Simulation summary

rev-vdW-DF2 predicts that IrCp(CO)2 adsorbed on Ir(111) precovered with 5.6 CO per nm² (surface cell area 1.61 nm²) (remark: an adsorbate's ring lies on the surface, and has nearly left its metal) has a shortest bond between an Ir atom of the adsorbate and an Ir atom of the surface of 2.60 Å, a d$_{min}$(C–Ir), adsorbate C to surface Ir of 1.99 Å, a maximum C-C bond length within the adsorbate of 1.52 Å, a longest Ir-C bond length in the adsorbate of 2.15 Å and a longest C-O bond length in the adsorbate of 1.18 Å.